Calculated properties

Within diffusion Monte Carlo on cohesion (with LDA's fixed nodes), CHCl3 in Pnma is found to have a diffusion Monte Carlo cohesive energy of 3.07 eV atom⁻¹.